Relaxed structures from a DFT study of the reaction Al-O + H2S → Al-SH + H-O of one molecule with one Al-O bond in amorphous LaAlO3

They can include metastable forms, forms that only their symmetry keeps from distorting, and reference structures, such as a clean host or a free molecule. Many lattices were held, and may come from another functional. Learned potentials proposed many of the starting structures, and made any amorphous part.

A cell of the film after the gas was taken out (21 Al, 21 La and 63 O atoms), relaxed in r2SCAN+rVV10:
105
Lattice="11.3335 0.2882 -0.0086 0.2871 11.6971 -0.0425 -0.0135 -0.0481 11.3917" pbc="T T T"
O 6.265 4.007 0.046
Al 6.631 5.727 0.038
O 0.853 9.921 -0.027
Al 2.595 9.685 0.096
O 3.056 8.033 0.421
Al 10.79 9.217 0.394
La 11.325 1.088 0.578
Al 2.341 3.783 0.581
O 5.25 1.345 0.823
O 8.094 6.334 0.835
O 5.428 6.716 0.882
O 9.54 2.992 1.074
O 1.586 5.301 1.069
La 10.276 5.339 1.051
O 1.214 2.621 1.22
O 3.203 10.878 1.208
Al 5.414 3.037 1.263
O 8.707 11.717 1.303
O 3.784 3.579 1.531
Al 4.076 7.47 1.735
O 10.511 9.521 2.185
La 5.69 10.976 2.173
Al 9.012 10.502 2.536
O 4.906 8.757 2.613
O 7.591 9.52 2.617
O 6.36 3.144 2.749
Al 1.818 5.729 2.822
La 7.099 7.362 2.795
Al 2.412 10.772 2.779
O 0.782 0.218 2.894
O 3.37 6.531 3.02
O 0.421 6.75 3.082
La 2.491 2.084 3.176
La 8.741 2.773 3.178
O 9.341 5.005 3.251
Al 0.31 8.441 3.39
O 1.867 9.246 3.408
O 3.726 11.355 3.785
O 2.072 4.345 3.925
O 6.595 0.551 3.973
Al 6.031 2.192 4.209
O 9.082 10.79 4.323
O 4.381 2.396 4.605
O 8.883 7.485 4.62
O 5.837 6.972 4.689
Al 9.579 5.808 4.79
La 4.422 5.026 4.857
La 3.997 8.85 4.863
O 11.004 9.154 5.025
Al 9.232 9.148 5.113
O 9.752 1.936 5.161
La 0.341 11.549 5.228
O 7.162 2.919 5.294
Al 7.419 11.158 5.265
O 1.659 1.565 5.354
O 11.103 5.671 5.619
O 5.726 10.521 5.675
O 8.549 5.155 6.076
O 2.977 6.952 6.071
La 3.724 0.62 6.249
La 1.346 3.725 6.21
O 7.885 9.538 6.187
Al 8.382 2.145 6.268
O 2.436 10.551 6.447
O 7.536 0.594 6.699
O 3.454 3.976 6.723
La 7.285 6.947 6.682
La 0.611 7.286 6.75
O 5.353 5.682 7.073
O 4.97 8.467 7.262
Al 6.266 9.752 7.316
Al 4.119 6.918 7.406
O 11.148 11.882 7.485
O 9.582 7.163 7.825
O 9.052 2.556 7.859
La 10.041 4.862 7.953
O 0.901 5.431 8.166
O 5.76 11.258 8.191
O 0.495 2.509 8.276
Al 6.827 0.71 8.352
Al 10.483 1.629 8.396
O 3.358 1.715 8.431
O 7.095 8.816 8.644
La 1.546 10.462 8.617
La 4.679 4.023 8.654
O 1.089 8.272 8.749
O 6.229 2.312 8.767
O 3.74 6.597 9.077
Al 1.909 2.226 9.308
O 6.678 6.295 9.798
O 7.617 0.359 9.877
La 8.786 7.575 9.903
La 5.273 8.284 10.046
O 3.487 9.969 10.002
O 10.166 1.45 10.081
La 1.629 6.457 10.13
O 2.512 3.66 10.22
O 9.467 4.875 10.172
La 4.327 0.36 10.294
O 1.719 0.768 10.275
La 8.235 2.721 10.448
O 9.288 9.673 10.994
Al 8.029 10.906 11.147
O 10.877 7.483 11.321
O 6.349 10.263 11.313
